DFT results

transition-state theory on RPBE//r2SCAN+rVV10 predicts that the etch step (*NH)2(*O)SiF + HF(g) → (*NH)(*O)SiF2 + *NH2 (HF breaking the Si-N back bond) on amorphous Si2N2O with 1.7 × 10¹⁴ NH2/cm², 3.4 × 10¹⁴ OH/cm² and 3.4 × 10¹⁴ NH/cm² (at the Si that starts bonded to F at 1.59, O at 1.64, N at 1.69 and N at 1.71 Å, whose 1.71 Å bond breaks, 1.18 nm² cell) (remark: r2SCAN+rVV10 missed its lab check on barriers; its edge-sharing tetrahedra may be unusually reactive; one patch of a glass that a learned potential made; one site of one small amorphous model; the surface is metastable, as it has a lower form) has a log10(r/s⁻¹) for barrier crossing per vacant site from the gas at 1 Torr and 25 °C of -9.6, a log10(r/s⁻¹) for barrier crossing per vacant site from the gas at 1 Torr and 250 °C of -4.5, a log10(r/s⁻¹) for barrier crossing per vacant site from the gas at 1 Torr and 600 °C of -1.8, a decadic logarithm of the barrier-crossing rate constant in s⁻¹ from the adsorbed state at 25 °C of -5.1, a decadic logarithm of the barrier-crossing rate constant in s⁻¹ from the adsorbed state at 250 °C of 2.3 and a decadic logarithm of the barrier-crossing rate constant in s⁻¹ from the adsorbed state at 600 °C of 6.2.
LAK on r2SCAN geometries predicts that a Ga atom (bonded to 4 O; 3.37 Å from the defect) at an O vacancy holding two H (charge +2; as one H on metal and a hydroxyl; the missing O was bonded to 2 In and 1 Ga; nearest metals Ga at 1.9 Å, In at 2.3 Å, In at 2.3 Å, Ga at 3.6 Å and In at 3.7 Å) in amorphous In-Ga-O with In:Ga = 1:1 (remark: such values missed their lab check; a learned potential made the glass) has a ⁷¹Ga quadrupolar coupling constant C_Q of 26.5 MHz.
PBEsol on HSE06 geometries gives a F-on-O substitution (F_O) in A-lanthanum(III) oxide (charge 0, spin 1/2, on the O site with 6 La at a mean 2.73 Å, about C3v symmetry) (remark: this charge is never the stable one; the defect's images may have set the spin's place) a spin population summed over all F atoms of 0.02 electrons, a spin population summed over all La atoms of 0.55 electrons and a spin population summed over all O atoms of 0.43 electrons.
hybrid DFT (HSE06) gives polar orthorhombic (Pca21) Hf0.5Zr0.5O2 with Sm on 6.25% of the cation sites and compensating vacancies on 1.56% of the O sites (stress-free, one quasi-random Hf15Zr15Sm2O63 cell) (remark: not checked against measurements) a mean electronic dielectric constant of 4.50.
DFT (r2SCAN) gives indium(III) phosphide (F-43m, cubic) (in shear on (001) along [100], other stresses relaxed) (remark: past the peak, where the crystal may have given way) a true stress in shear at 30.6% strain of 5.64 GPa.
r2SCAN+SOC + Boltzmann transport with a constant mean free path predicts that B19 MoRh (Pmma) (r2SCAN structure, axes b < a < c) (remark: not checked against measurements; the lattice has imaginary phonons at 295 K in one or more functionals) has a Δρ⊥/ρ0 (orbital, averaged over three axes, Bλ = 100 T·nm) of 1.2 %, a Δρ⊥/ρ0 (orbital, averaged over three axes, Bλ = 1000 T·nm) of 26 %, a relative resistivity change from orbital motion in a longitudinal magnetic field, averaged over three axes at Bℓ = 100 T nm of 0.23 % and a relative resistivity change from orbital motion in a longitudinal magnetic field, averaged over three axes at Bℓ = 1000 T nm of 4.6 %.
PBEsol on rescaled r2SCAN geometries predicts that a freestanding nanowire (growth direction [2-1-10], diameter 0.79 nm) of vanadium disilicide (P6_222, hexagonal) (18 atoms per repeat, as V6Si12) (remark: partly reconstructed from the ideal cut; functionals differ widely on its moments) has a N(EF) of 0.420 states/(eV atom).
r2SCAN+rVV10 predicts that Ti_6/1T-HfS2 (monolayer) (lowest heaped or upright form) (remark: the program warned about an electronic state) has a closest Ti···Ti contact within the cluster of 2.48 Å, a shortest adsorbate–S(surface) distance of 2.28 Å, a net Bader charge of the cluster of 4.90 e, a cluster-projected net spin moment, Hirshfeld scheme of 1.6 Bohr magnetons and an E_adh (vs. isolated cluster at its as-adsorbed geometry, positive if bound) of 13.92 eV.
PBEsol on r2SCAN+rVV10 geometries gives an M-phase (P21/c) Hf0.5Zr0.5O2 (-101) film with 8 layers of metal ions and vacuum on both sides (Hf and Zr in alternate planes, with 1 × (O added as a peroxide) on each face per 35 Å² cell) (remark: not checked against measurements) a surface energy per unit area (mean of both faces, relative to the crystal and free O2 at 0 K) of 1.43 J/m^2, an excess energy over the bulk monoclinic (P21/c) polymorph and free O2 molecules at 0 K of 390.0 meV per cation, an energy of the peroxide-bearing film minus that of the bare film and the O2 consumed, per added O of 0.052 eV and a magnitude of the vacuum-level step across the film of 1.09 eV.
ωB97M-V//ωB97X-D3(BJ) predicts that the EI fragmentation pathway FeBr + e⁻ → Fe⁺ + Br + 2e⁻ (gas phase) (remark: not checked against measurements; includes a large, rough spin-orbit shift; a ground state's spin is unsure) has a thermochemical threshold Eth(0 K) of 10.72 eV.
r2SCAN+rVV10 gives wz-GaN with a cation-site Sc concentration of 16.7% ((0001) film at -2% biaxial strain, one quasi-random Ga40Sc8N48 cell, uniform polarization reversal through the layered hexagonal structure) (remark: this method missed its lab check; real films switch at far lower fields) a forward intrinsic coercive field (maximum-slope estimate from the switching path) of 43.2 MV/cm and an Ec,int from the path's maximum slope, backward direction of 44.1 MV/cm.
r2SCAN ΔSCF on HSE06 geometries predicts that a Si atom (bonded to 3 O at 1.62 to 1.63 Å and 1 Si at 2.55 Å; 1.3 Å from the defect's centre; 5.3 Å into the amorphous SiO2 from the interface) at an O vacancy (charge 0; 5.5 Å into the amorphous SiO2 from the interface) in a stack of SiO2 on Si0.75Ge0.25(110) pseudomorphic to Si (remark: atoms' shifts narrowly missed their lab check; one small model of the interface; the frozen core made Si's shifts 12% too large in test molecules) has a defect-induced shift in the Si 2p binding energy of the same atom of -0.61 eV.
DFT-PBEsol predicts that V_O in an amorphous-Al2O3 stack between TaN(001) electrodes (1.9 Å from the electrode's outer plane at interface 1, at a site bonded to 2 Al + 1 Ta, 8.0×10¹³ per cm²) (remark: one site in one model) has a Bader electron transfer from the defect to the electrode of 0.68.
HISS gives Au on Hf's site in monoclinic HfO2 (P21/c) (net spin 0 μB at charge -1 and 1 μB at charge -2) (remark: the host also self-traps holes; such barriers missed their lab check, and real ones can be far lower) a classical barrier for hole capture at charge state -2 (configuration-coordinate diagram) of 1.25 eV and a Marcus activation energy for hole capture by the defect in charge state -2 of 0.95 eV.
r2SCAN on r2SCAN+rVV10 geometries gives reacted InMe3 (split into CH3In (on Rh) and 2 × CH3 (on Rh)) on pristine Rh(111) (coverage 1.01 per nm²) (remark: other products may be lower) an adsorbate-modified work function of 4.13 eV.
harmonic transition-state theory on r2SCAN+rVV10//rev-vdW-DF2 predicts that MoOI2* dissociation to MoOI* + I* at the (321) surface of molybdenum (remark: the same calculation in rev-vdW-DF2 missed its lab check on barriers; a bond is so stretched that an adsorbate may be little more than its pieces) has a log10 of the forward rate constant in s⁻¹ at 200 °C of 11.5, a log10 of the forward rate constant in s⁻¹ at 300 °C of 11.6 and a log10 of the forward rate constant in s⁻¹ at 400 °C of 11.7.
CCSD(T)//ωB97X-D3(BJ) predicts that the fragmentation of an isolated V(OH)2 molecule into V(OH)⁻ and OH upon electron attachment (remark: not checked against measurements) has a thermochemical threshold Eth(0 K) of 4.56 eV.
r2SCAN-D4//PBE0-D3(BJ) gives the gas-phase reaction FeBr2 → FeBr + Br (remark: a ground state's spin is unsure) a bond dissociation energy at 298 K (as an enthalpy) of 408.9 kJ/mol.
LAK on r2SCAN geometries predicts that a Zn atom (neighbours O at 1.89, 2.06, 2.17 and 2.19 Å; nearest metal Zn at 2.96 Å; 4.45 Å from the defect) at an O vacancy (charge +1; the missing O was bonded to 3 In and 1 Ga; nearest metals In at 1.5 Å, In at 2.1 Å, In at 2.4 Å, Ga at 2.8 Å and In at 3.6 Å) in a-InGaZnO4 model prepared by cooling at 270 K/ps (remark: a learned potential made the glass; this form is never the stable one in HSE06) has a local s spin magnetization inside the PAW sphere of 0.004 electrons, an α minus β p-electron population in the atom's PAW sphere of 0.002 electrons and a net spin of d character in the atom's projector augmented-wave sphere of 0.001 electrons.
rev-vdW-DF2 gives NiO(Me-amd) adsorbed on Ni(111) (Me-amd: N,N'-dimethylacetamidinate) a shortest bond from adsorbate Ni to surface Ni of 2.30 Å, a minimum bond length from adsorbed-species carbon to surface nickel of 2.24 Å, a minimum bond length from adsorbed-species nitrogen to surface nickel of 1.94 Å, a minimum bond length from adsorbed-species oxygen to surface nickel of 1.89 Å, a Ni-N bond length of the adsorbed species of 1.84 Å and a d_max(C-N) within the adsorbate of 1.48 Å.
DFT-PBEsol predicts that Ir randomly substituted for Al in Al3Ir (P6_3/mmc, hexagonal) (6.2 per 100 lattice sites, or 8% of the Al sites) (remark: the perfect host distorts too; many defects may have changed form on relaxing) has a smallest nearest-neighbour separation between iridium atoms of 2.56 Å, a minimum Ir–Al nearest-neighbor distance of 2.33 Å and a smallest nearest-neighbour separation between aluminum atoms of 2.54 Å.
r2SCAN on PBEsol geometries predicts that Ni randomly substituted for Si in nickel disilicide (Fm-3m, cubic) (12.1 per 100 lattice sites, or 18% of the Si sites) has a N(EF) of 0.38 states/(eV atom).
ωB97M-V//r2SCAN+rVV10 with a CCSD(T) cluster correction gives the etch step (*CH2)2(*O)SiF + HF(g) + H2O(g) → (*CH2)(*O)SiF2 + *CH3 + H2O(g) (HF breaking the Si-C back bond, with H2O as the proton's relay; CH2 in place of two of the site's O neighbours) on hydroxylated α-cristobalite SiO2(101) surface with a single-silanol density of 4.9 OH/nm² (1.63 nm² cell) (remark: not checked against measurements) an E_coads of both molecules before reaction (negative if bound) of -1.18 eV, an energy of reaction between the separated reactants and the separated products of -1.00 eV, an energy change from the separated reactants to the products as adsorbed, desorption not included of -1.47 eV and an E_des of the gaseous product of 0.47 eV.
optB88-vdW//rev-vdW-DF2 predicts that CH2CNC* → CH2C* + CN* on Co(0001) (remark: the same calculation in rev-vdW-DF2 missed its lab check) has an activation energy from the adsorbed reactant of 0.30 eV.
LDA + Landauer transport gives the C54 TiSi2(001) / 4 atomic planes of hcp Ti(0001) / bcc Mo(110) junction (listed from the bottom up, matched at 7:19:21 surface cells, strained by up to 2.9%, each crystal's close-packed rows turned from the last one's by 11° then 0°, with a the shortest axis and c the longest) (remark: the same calculation in r2SCAN missed its lab check on sharp joins of pure metals; an idealized interface; its magnetic state is unsure; a lower structure may exist) a specific resistance of 3.90 fΩ m², an average electron backscattering probability at the interface for incidence from the lower TiSi2 of 63.4 %, a 1 − T̄ for electrons incident from the upper Mo (T̄ = mean transmission probability) of 84.6 % and a Landauer conductance divided by cross-sectional area of 0.1898 ×10¹⁵ S/m².
DD-RSH-CAM gives a C-on-Sb substitution (C_Sb) in antimonselite (antimony(III) selenide) (on the 4c site with 5 Se neighbours at a mean 2.84 Å) (remark: this method missed its lab check) a highest stable charge state of 1 e and a lower limit of the stable charge states of -1 e.
DFT (r2SCAN) predicts that the bcc Mo(001) / Al-terminated CsCl-type RuAl(001) junction (listed from the bottom up, strained by up to 2.8%, close-packed rows parallel) (remark: an idealized interface) has an interlayer separation at the Mo/RuAl interface, Mo underneath of 1.72 Å, a smallest Mo–Al spacing between the lower Mo and the upper RuAl of 2.77 Å and a smallest Mo–Ru spacing between the lower Mo and the upper RuAl of 3.08 Å.
r2SCAN+rVV10 predicts that an M-phase (P21/c) ZrO2 (-101) film with 8 layers of metal ions and vacuum on both sides (with 1 × (O added as a peroxide) on each face per 35 Å² cell) (remark: not checked against measurements; the k-mesh can miss a band edge) has an EEA from the bulk CB edge on the high-vacuum-level side of the film of 4.05 eV and a bulk-referenced electron affinity (lower-vacuum-level side) of 2.92 eV.
r2SCAN+rVV10 gives one Cu adatom on Cu(100) with substitutional Mn at x = 0.25 in the first atomic layer (remark: this method missed its lab check on metal adatoms; the added element's arrangement is assumed) an adsorption energy relative to the free atom (negative = bound) of -3.400 eV.
ωB97X-D3(BJ) gives the reactant complex of the gas-phase reaction MoH2Cp2 + Si(OSiH3)3 → MoHCp2 + SiH(OSiH3)3 (doublet; second reactant: a molecular model of an E′ centre, which is a threefold Si with an unpaired electron; surface modeled: silica) an interatomic distance R(Mo-H) for the bond cleaved during the reaction of 1.68 Å, a Mayer bond order (MBO) of the Mo–H bond cleaved during the reaction of 0.70, a Si–H distance (bond formed in the reaction) of 1.92 Å and a Si-H MBO (bond formed on reaction) of 0.23.
LAK on r2SCAN geometries predicts that an O atom (bonded to 2 In and 1 Ga; 3.27 Å from the defect) at interstitial H (charge -1; as a hydroxyl; nearest metals Ga at 2.5 Å, In at 2.7 Å, In at 3.0 Å, In at 3.0 Å and In at 3.3 Å) in amorphous mixed oxide of indium, gallium and zinc in the atomic proportions 3:1:1 (remark: such values missed their lab check; a learned potential made the glass; it may ionize in a larger cell; metals trap two of the electrons, and in HSE06 such forms are almost never as stable as charge +1; includes a lasting rearrangement of the glass) has a ¹⁷O quadrupole coupling constant (C_Q) of -3.12 MHz.
DFT (r2SCAN) gives an O atom (neighbours Zn at 1.91 Å (which has 4 O), Zn at 1.91 Å (4 O), In at 2.07 Å (6 O); H at 2.29 Å; 2.29 Å from the defect) at interstitial H (charge 0; as H on metal; nearest metals Zn at 1.8 Å, In at 2.0 Å, Zn at 2.8 Å, Zn at 2.9 Å and Zn at 3.0 Å) in amorphous In-Zn-O with In:Zn = 1:5 (remark: a learned potential made the glass; the structure isn't a minimum in HSE06; this form is never the stable one in HSE06) an isotropic component of the ¹⁷O hyperfine tensor of -35.8 MHz, a smallest-magnitude principal value of the ¹⁷O hyperfine tensor of -13.3 MHz, an intermediate-magnitude ¹⁷O A-tensor principal component of -13.6 MHz and a ¹⁷O HFC tensor principal value of greatest magnitude of -80.4 MHz.